V_O in a-In-Ga-Zn-O (In:Ga:Zn = 3:1:2), averaged over samples
functional: HISS
remark: a learned potential made the glass; not checked against measurements
long-range diffusion barrier relative to the most stable site, q = +2: 1.64 eV

CoSi [P2_13], freestanding [100]-oriented nanowire, 0.78 nm in diameter,, longitudinal transport at 300 K, one 20-atom Co10Si10 unit per period, from projections onto atom-centered spheres
functional: DFT-r2SCAN
remark: magnetic here, unlike the bulk, perhaps spuriously; functionals differ widely on its moments
ballistic conductance projected onto the under-coordinated atoms, normalised to the total: 89.0 %

gaseous W(NH2)3⁻, triplet, anion of: triamidotungsten
functional: ωB97M-V//ωB97X-D3(BJ)
remark: the singlet is spin-contaminated, so the true gap is probably about twice this
S–T gap E_singlet − E_triplet (without ZPVE): 0.42 eV

loss of O⁺ from gas-phase WOF⁺ leaving neutral WF
functional: ωB97M-V//ωB97X-D3(BJ)
remark: not checked against measurements
dissociation energy D_0: 12.63 eV

Si [Fd-3m], intrinsic stacking fault on (111), under 3% tensile strain along the plane's normal, counting the work against that constant stress
functional: PBEsol on r2SCAN geometries
remark: not checked against measurements
fault energy per unit area: 17.9 mJ/m²

the reaction Al(CH3CH(CH3)O)(C2H5)2* → Al(C2H5)2* + CH3CH(CH3)O* on Al-terminated γ-TiAl(110)
functional: harmonic transition-state theory on optB88-vdW//rev-vdW-DF2
remark: the same calculation in rev-vdW-DF2 missed its lab check on barriers; a reactant or product has no intact minimum
log₁₀ of the forward rate constant kf (s⁻¹) at 200 °C: 4.6
log₁₀ of the forward rate constant kf (s⁻¹) at 300 °C: 6.0
log₁₀ of the forward rate constant kf (s⁻¹) at 400 °C: 7.1
log10 of the reaction probability per gas-surface collision at 300 °C: 0.0

free-standing (-111) slab of monoclinic (P21/c) HfO2 with 8 cation layers, uncapped, lattice free to relax in plane, pre-relaxation areas
functional: r2SCAN on r2SCAN+rVV10 geometries
remark: not checked against measurements
specific surface energy (mean of both faces): 1.26 J m⁻²
energy above the bulk monoclinic (P21/c) polymorph: 213.5 meV per cation
absolute electrostatic potential energy difference between the vacuum regions on either side of the slab: 0.00 eV

ZnInGaO4 [R3m], sodium on the gallium site (Na_{Ga}), ordered structure, -2 charge state, defect concentration 1×10²⁰ cm⁻³, 300 K, RTA, electron-phonon scattering neglected
functional: HSE06 (partly with r2SCAN force constants) + T-matrix and Boltzmann transport
remark: the same calculation in r2SCAN missed its lab check on dopants that give free carriers; the defect's scattering is probably a little low; the real, disordered material conducts heat much less well
frequency up to which the spectral thermal conductivity integrates to 50% of κ_lat: 1.6 THz
phonon MFP Λ at κ_cum/κL = 50%: 200 nm

the gas-phase reaction Ti(OMe)4 → TiH(OMe)3 + HCHO
functional: transition-state theory on ωB97M(2)//PBE0-D3(BJ)
remark: not checked against measurements; the saddle lies below the separated products
log10 of the high-pressure-limit rate constant in s⁻¹ at 200 °C: -12.4
log10 of the high-pressure-limit rate constant in s⁻¹ at 300 °C: -7.8
log10 of the high-pressure-limit rate constant in s⁻¹ at 400 °C: -4.6

reaction Cu(CH3N(CH3)CH2CH(CH2)O)(dmap)* → Cu(dmap)* + CH3N(CH3)CH2CH(CH2)O* on Al-terminated θ-CuAl2(001), dmap: 1-dimethylamino-2-propoxide
functional: r2SCAN+rVV10//rev-vdW-DF2
remark: this method puts whole depositions too far uphill; a bond is so stretched that an adsorbate may be little more than its pieces; the surface itself rearranges
surface reaction energy ΔE, each adsorbate in its own cell: -1.51 eV

gaseous Ni(CO)2(PMe3), name: dicarbonyl(trimethylphosphine)nickel
functional: ωB97M-V//ωB97X-D3(BJ)
Ni 3d component of the MO emptied upon vertical ionization: 86 %
Ni 4s component of the MO emptied upon vertical ionization: 5 %
root-mean-square (RMS) radius of the orbital from which the electron is removed in vertical ionization: 1.0 Å

4-layer stack of InSe in AbbA CaaC BccB CbbC stacking, stacking order: bottom → top, anions: uppercase
functional: optB86b-vdW
remark: not checked against measurements
change in average atomic-site electrostatic potential from layer 1 to layer 2 (numbered from the bottom up): 27.5 mV
change in average atomic-site electrostatic potential from layer 2 to layer 3 (numbered from the bottom up): 6.2 mV
change in average atomic-site electrostatic potential from layer 3 to layer 4 (numbered from the bottom up): -22.0 mV

gas-phase reaction Fe(acac)3 → Fe(acac)2 + acac, acac: acetylacetonato
functional: PBE0-D3(BJ)
remark: not checked against measurements; a ground state's spin is unsure
bond-breaking enthalpy at 298 K: 200.1 kJ/mol
reaction entropy at a temperature of 298 K and a pressure of 1 bar: 198 J/(mol K)

gas-phase reaction MgCp(NCO) → MgCp + NCO
functional: PBE0-D3(BJ)
Mg-N bond length to the leaving ligand in the reactant: 1.881 Å
total Wiberg-Mayer bond order to the dissociating ligand: 0.32
relaxed force constant of the dissociating bond: 264 N/m
sum of Bader atomic charges over the leaving ligand in the reactant: -0.89 e
De to unrelaxed fragments: 473 kJ/mol

bare (0001) face of ruthenium, reaction AlMe2(OiPr) → AlMe(OiPr)* + Me* (AlMe2(OiPr) = isopropoxodimethylaluminium) at a full inhibitor layer of acetylacetone (enol) (bound by Hacac → C5H7O2* + ½ H2; 2.5 per nm²), less one molecule per cell,, 1.57 nm² surface unit cell, gas-phase pressure of 10 Pa
functional: transition-state theory on r2SCAN+rVV10
remark: not checked against measurements; with estimated vibrations
Arrhenius activation energy of the reaction from the adsorbed state at 250 °C: 0.19 eV
lg(A/s⁻¹) for the forward reaction of the adsorbed reactant, T = 250 °C: 13.1
lg(k/s⁻¹) for the reaction starting from the adsorbed state, 250 °C: 11.2
decadic logarithm of the reaction probability per incident molecule at 250 °C: 0.0

alpha-GaN, sodium on the gallium site (Na_{Ga}), +1 charge state, S = 3/2, near-C3v symmetry
functional: PBEsol on HSE06 geometries
N↑ − N↓ summed over all Ga atoms: 0.00 electrons
N↑ − N↓ summed over all N atoms: 2.94 electrons
N↑ − N↓ summed over all Na atoms: 0.05 electrons

the gas-phase reaction cyclo[C(CH2CH3)(SiI3)CHCHCHCH] → cyclo[C(CHCH3)CHCHCHCH] + SiHI3
functional: ωB97M-V//PBE0-D3(BJ)
remark: not checked against measurements
ΔH_298K of reaction: 128.9 kJ/mol

alpha-quartz SiO2 [P3221], As on Si's site next to N on O's site, charge -1, spin 1/2, about C1 symmetry, nucleus: Si with 4 O at 1.61 to 1.62 Å, 3.14 Å from the atom with the most spin
functional: PBEsol on HSE06 geometries
remark: this charge is never the stable one; the isotropic part lacks core polarization
isotropic HFCC of ²⁹Si: -29.9 MHz
axial component b of the ²⁹Si hyperfine tensor (A∥ = a + 2b): -1.42 MHz

peroxide defect (q = +2) formed by hole self-trapping in amorphous Ga-Zn oxide with Ga:Zn = 5:1, on atoms up to a few Å from a valence-band-edge O atom initially bound to Ga at 1.81 Å and to Zn at 1.88 and 1.96 Å
functional: HISS
remark: a learned potential made the glass; not checked against measurements, and a related check on crystals missed; a single hole may be bound too weakly; one site in one model
effective correlation energy U_eff: 0.41 eV

Mo [Im-3m], Pt substituting for Mo at the unstable stacking fault for 1/2[11-1] slip on (112)
functional: PBEsol on r2SCAN geometries
remark: not checked against measurements
segregation energy at the site closest to the fault plane (negative = bound): -1.081 eV

isolated system of one neutral chlorine atom and one neutral iodine atom, lowest unrestricted SCF solution located
functional: scalar-relativistic ωB97M-V
remark: unlike r2SCAN's
number of excess majority-spin electrons at a distance of 0.9 Å: 0.00

AlN(0001) with 0.75 ML NH2 and 0.25 ML NH3 on the surface Al atoms, after the reaction N-H* + MoCl5 → N-MoCl4* + HCl, H2 adsorbed, simulation cell cross-section 1.00 nm²
functional: transition-state theory on r2SCAN+rVV10
remark: not checked against measurements; the polar slab has an unscreened field; the precursor's own reaction is doubtful
log10 of the desorption prefactor of the molecularly adsorbed species in s⁻¹ at 250 °C: 12.1
log10 of the rate constant for non-dissociative desorption in s⁻¹ at 250 °C: 12.9
log10 of the rate constant for non-dissociative desorption in s⁻¹ at 350 °C: 12.7
log10 of the rate constant for non-dissociative desorption in s⁻¹ at 450 °C: 12.6

the reaction Si3H8* + F* → SiH3SiH2SiH2* + HF* on IrSi(011)
functional: non-spin-polarized r2SCAN+rVV10//rev-vdW-DF2 in VASP
remark: the same calculation in rev-vdW-DF2 missed its lab check; these minima needn't be the lowest
forward barrier height from the neighboring reactant-side minimum to the saddle point: 1.666 eV
reverse activation barrier from the local minimum immediately after the transition state: 0.714 eV

gas-phase dissociative electron attachment e⁻ + nBuNH2 → CH3CH2CH2CH2NH + H⁻, parent molecule: butylamine
functional: r2SCAN-D4//ωB97X-D3(BJ)
remark: not checked against measurements
thermochemical reaction threshold ΔE(0 K): 3.29 eV